We ran r²SCAN+DMFT at 600 K with a fixed double counting on TiCr3Mn2B4 (Amm2) (double counting: fixed, bands: r2scan, kelvin: 600, wavelength: 5000) and found that its Eg from paramagnetic DMFT optics is 0.0 eV, its reflectivity at 5000 nm (DMFT) is 87 %, its α(5000 nm) from DMFT is 33.2 per μm, its ratio of DMFT to DFT optical spectral weight up to 0.5 eV is 89 %, its solar-weighted absorptance of a smooth, flat surface from dynamical mean-field theory is 39.7 % and its DMFT luminous transmittance of a 10 nm thick metallic film is 19 %.
When Fe3Co3Ga2B (P-62m) (double counting: fixed, bands: r2scan, kelvin: 600, wavelength: 5000) is calculated with r²SCAN+DMFT at 600 K with a fixed double counting, the Eg from paramagnetic DMFT optics is 0.0 eV, the reflectivity at 5000 nm (DMFT) is 83 %, the α(5000 nm) from DMFT is 27.1 per μm, the ratio of DMFT to DFT optical spectral weight up to 0.5 eV is 79 %, the solar-weighted absorptance of a smooth, flat surface from dynamical mean-field theory is 42.2 % and the DMFT luminous transmittance of a 10 nm thick metallic film is 28 %.
We ran r²SCAN+DMFT at 600 K with a U on the anions on MgIrO4 (P2/c) (double counting: following, bands: r2scan, kelvin: 600, wavelength: 633) (remark: as a metal, which may be false) and found that its Eg from paramagnetic DMFT optics is 0.0 eV, its reflectivity at 633 nm (DMFT) is 9 %, its α(633 nm) from DMFT is 6.3 per μm, its ratio of DMFT to DFT optical spectral weight up to 0.5 eV is 91 %, its α_sol (flat metal surface, DMFT) is 68 % and its DMFT luminous transmittance of a 10 nm thick metallic film is 75.5 %.
When FeCo3Al2 (P4/mmm) (u: 0.1, j: 0.0, double counting: fixed, kelvin: 600, wavelength: 365) is calculated with r²SCAN+DMFT at 600 K with U = 0.1 eV, J = 0 eV and a fixed double counting, the Eg from paramagnetic DMFT optics is 0.0 eV, the reflectivity at 365 nm (DMFT) is 52 %, the α(365 nm) from DMFT is 91.6 per μm, the ratio of DMFT to DFT optical spectral weight up to 0.5 eV is 100 %, the α_sol (flat metal surface, DMFT) is 39 % and the DMFT luminous transmittance of a 10 nm thick metallic film is 19 %.
When Li4Nb2O5 (Cmmm) (double counting: following, bands: r2scan, kelvin: 600, wavelength: 633) is calculated with r²SCAN+DMFT at 600 K with no U on the anions, the Eg from paramagnetic DMFT optics is 0.0 eV, the reflectivity at 633 nm (DMFT) is 57 %, the α(633 nm) from DMFT is 39.5 per μm, the ratio of DMFT to DFT optical spectral weight up to 0.5 eV is 91 %, the α_sol (flat metal surface, DMFT) is 42 % and the visible light transmittance of a 10 nm film (DMFT) is 82.7 %.
We ran r²SCAN+DMFT at 600 K with a fixed double counting on FeSiB (C2/m) (double counting: fixed, kelvin: 600, wavelength: 633) and found that its Eg from paramagnetic DMFT optics is 0.0 eV, its reflectivity at 633 nm (DMFT) is 48 %, its α(633 nm) from DMFT is 46.4 per μm, its ratio of DMFT to DFT optical spectral weight up to 0.5 eV is 74 %, its α_sol (flat metal surface, DMFT) is 53 % and its DMFT luminous transmittance of a 10 nm thick metallic film is 23 %.
We ran r²SCAN+DMFT at 600 K with J = 1.1 eV and a fixed double counting on B2 FeCo (Pm-3m) (j: 1.1, double counting: fixed, bands: r2scan, kelvin: 600, wavelength: 5000) and found that its Eg from paramagnetic DMFT optics is 0.0 eV, its reflectivity at 5000 nm (DMFT) is 83 %, its α(5000 nm) from DMFT is 27.5 per μm, its ratio of DMFT to DFT optical spectral weight up to 0.5 eV is 41 %, its α_sol (flat metal surface, DMFT) is 29 % and its DMFT luminous transmittance of a 10 nm thick metallic film is 20 %. In the lab, FeCo (phase not stated) shows a band gap of 0 eV (metallic, no gap).
We ran r²SCAN+DMFT at 600 K with a fixed double counting on Tb2FeCo2 (Cmce) (double counting: fixed, bands: r2scan, kelvin: 600, wavelength: 5000) (remark: 4f levels left out) and found that its Eg from paramagnetic DMFT optics is 0.0 eV, its reflectivity at 5000 nm (DMFT) is 82 %, its α(5000 nm) from DMFT is 26.5 per μm, its ratio of DMFT to DFT optical spectral weight up to 0.5 eV is 97 %, its solar-weighted absorptance of a smooth, flat surface from dynamical mean-field theory is 37.2 % and its DMFT luminous transmittance of a 10 nm thick metallic film is 19 %.
We ran r²SCAN+DMFT at 600 K with J = 1.2 eV and a fixed double counting on Fe3Al2Ge (P-3m1) (j: 1.2, double counting: fixed, bands: r2scan, kelvin: 600, wavelength: 5000) and found that its Eg from paramagnetic DMFT optics is 0.0 eV, its reflectivity at 5000 nm (DMFT) is 92 %, its α(5000 nm) from DMFT is 36.7 per μm, its ratio of DMFT to DFT optical spectral weight up to 0.5 eV is 68 %, its α_sol (flat metal surface, DMFT) is 48.9 % and its DMFT luminous transmittance of a 10 nm thick metallic film is 38 %.